Computed values

Q: What does transition-state theory on optB88-vdW//r2SCAN+rVV10 (no better than guessing on published processes) give for the initial uptake of HfCl4 with no inhibitor on bare Cu(111) versus amorphous Al2O3 with 7.2 F per nm² (precursor pressure of 10 Pa) (remark: r2SCAN+rVV10 missed its lab check on sticking probabilities; first steps on ideal surfaces, not a film's selectivity; one patch of a glass that a learned potential made; the limits are for a further step that takes 1 s or no time; the slab has a lower form; this approach missed its lab check on selectivity)?
A: The lower limit of log10 of the uptake rate on Cu(111) over that on fluorinated Al2O3 (150 °C) is -8.0, the lower limit of log10 of the uptake rate on Cu(111) over that on fluorinated Al2O3 (250 °C) is -9.6, the lower limit of log10 of the uptake rate on Cu(111) over that on fluorinated Al2O3 (350 °C) is -10.6, the upper limit of log10 of the uptake rate on Cu(111) over that on fluorinated Al2O3 (150 °C) is 0.1, the upper limit of log10 of the uptake rate on Cu(111) over that on fluorinated Al2O3 (250 °C) is 2.8 and the upper limit of log10 of the uptake rate on Cu(111) over that on fluorinated Al2O3 (350 °C) is 5.2.